DFT results

Q: What does r2SCAN meta-GGA give for palladium gold telluride (Pd8Au2Te) [#12]?
A: The second-order elastic constant C46 is -5.8 GPa.

Q: What does r2SCAN meta-GGA give for Zr4SnN3 [P63/mmc]?
A: The second-order elastic constant C11 is 330 GPa, the second-order elastic constant C12 is 118 GPa, the second-order elastic constant C13 is 124 GPa, the second-order elastic constant C33 is 312 GPa and the second-order elastic constant C44 is 117 GPa.

Q: What does r2SCAN meta-GGA give for intermetallic Fe2Co3Al [#65]?
A: The second-order elastic constant C11 is 390 GPa, the second-order elastic constant C12 is 77.3 GPa, the second-order elastic constant C13 is 148 GPa, the second-order elastic constant C22 is 383 GPa, the second-order elastic constant C23 is 150 GPa and the second-order elastic constant C33 is 321 GPa.

Task: estimate the r2SCAN meta-GGA result for intermetallic CaNi4In6 [#121].
Answer: second-order elastic constant C11 168 GPa, second-order elastic constant C12 39.4 GPa, second-order elastic constant C13 60.2 GPa, second-order elastic constant C33 159 GPa, second-order elastic constant C44 50.6 GPa and second-order elastic constant C66 31.3 GPa

Q: What does r2SCAN+rVV10 give for intermetallic Ba2CaIr [#71]?
A: The second-order elastic constant C44 is 7.3 GPa, the second-order elastic constant C55 is 8.2 GPa and the second-order elastic constant C66 is 13.5 GPa.

Q: What does r2SCAN meta-GGA give for barium silver zinc fluoride (BaAgZnF6) [#5]?
A: The second-order elastic constant C11 is 78.3 GPa, the second-order elastic constant C12 is 47.1 GPa, the second-order elastic constant C13 is 45.6 GPa, the second-order elastic constant C22 is 88.8 GPa, the second-order elastic constant C23 is 45.6 GPa and the second-order elastic constant C33 is 63.1 GPa.

Task: estimate the r2SCAN+rVV10 result for magnesium zinc selenide (MgZnSe2) [#122].
Answer: second-order elastic constant C11 76.6 GPa, second-order elastic constant C12 49.4 GPa, second-order elastic constant C13 50.2 GPa, second-order elastic constant C33 74.1 GPa, second-order elastic constant C44 31.9 GPa and second-order elastic constant C66 29.9 GPa

Q: What does r2SCAN meta-GGA give for ZrTa5C5 [C2/m]?
A: The second-order elastic constant C46 is 0.5 GPa.

Q: What does r2SCAN meta-GGA give for MoCrAs2 [Pmc21]?
A: The second-order elastic constant C44 is 114 GPa, the second-order elastic constant C55 is 124 GPa and the second-order elastic constant C66 is 63.3 GPa.

Q: What does r2SCAN+rVV10 give for La4SbP2Se [#10]?
A: The second-order elastic constant C46 is 20.8 GPa.

Task: estimate the r2SCAN meta-GGA result for barium palladium platinum oxide (BaPdPtO6) [#149].
Answer: second-order elastic constant C11 174 GPa, second-order elastic constant C12 98.4 GPa, second-order elastic constant C13 59.5 GPa, second-order elastic constant C33 107 GPa, second-order elastic constant C44 33.2 GPa and second-order elastic constant C15 -13.3 GPa

Q: What does r2SCAN meta-GGA give for Ba3SrY2Sb2O12 [#146]?
A: The second-order elastic constant C15 is 8.2 GPa.